Computed values

bare Mo(110) slab, surface Mo atom (bonded to 10 Mo, and to C and O of the adsorbate; level with the adsorbate-free surface's top heavy atom; one of 2 alike) beside intact adsorbed CoCp(CO)2, 0.89 nm⁻² coverage by r²SCAN on r²SCAN+rVV10 geometries => Bader charge of Mo (ground state) 0.33 e, Bader charge of Mo (with the core hole, counting its charge) -0.12 e